Simulation summary

compound; space group; theory; remark; near-Fermi-level density of states (DOS, window half-width ≈ 0.2 eV) [states/eV per atom]
ScVMo4; C2/m; PBEsol; -; 0.815
monoclinic Pt2 S4 Te2 W1; C2/m; TASK; doubtful: a missing or small moment may come from starting with too little spin, or none; 0.721